Calculated properties

Calculations on orthorhombic Ba3Pd2Ga2 (100) [No. 71] (4.3 Å thick) with WC yield a work function φ of 2.05 eV.
Calculations on the point defect Ta_{Ti} in tetragonal Ti2In5 [No. 127] (site fraction 1/8) with r2SCAN+rVV10 yield a ΔE_sub of 0.74 eV.
With DFT (PBEsol), we obtain for Co6BSiGe [P-6] a heat of formation of -0.30 eV per atom.
Calculations on trigonal CaAu2AgAl2 [No. 164] with MACE-MPA-0 (machine-learned potential) yield a heat of formation of -0.52 eV per atom.
Calculations on Pd5Ni [P4/mmm] with EAM (force field) yield a bulk modulus B0 of 181 GPa.
Calculations on the point defect Vac_{Te}[0] in a sheet of InTe (36 atoms per supercell) with r2SCAN meta-GGA yield a VBM depth below vacuum of 5.36 eV.
Calculations on monoclinic Li4S3OH4 [No. 6] with AM05 (remark: doubtful: the cell and its end members may not have kept one structure) yield a mixing enthalpy with respect to Ama2 LiOH and Ama2 LiSH of 20.61 meV atom⁻¹.
With DFT (PBEsol), we obtain for orthorhombic URuB4 (010) [No. 65] (14.0 Å thick) a computed band gap of 0.00 eV.
Calculations on tetragonal WNi8 (001) [No. 139] (7.1 Å thick) with PET-OMat-S (machine-learned potential) yield a surface energy σ of 2.60 J m⁻².
With r2SCAN meta-GGA, we obtain for a vanadium-for-Ta substitution in cubic ordered Ta0.25Nb0.75C [No. 221] (site fraction 1/4) a DOS within ~0.4 eV of EF of 0.359 states/eV per atom.
With DFT (PBEsol), we obtain for tetragonal Hf2ZrPd9 [No. 123] (remark: doubtful: the average over energy may be far from the value at the Fermi level itself, and can even change the other way) a DOS within ~0.4 eV of EF of 0.578 states/eV per atom.
Calculations on monoclinic NbV3O8 [No. 8] with r2SCAN meta-GGA yield a unit-cell edge length a of 12.26 Å, a unit-cell parameter b of 3.728 Å, a unit-cell parameter c of 6.594 Å and an angle β between the conventional lattice vectors a and c of 106.6 degrees.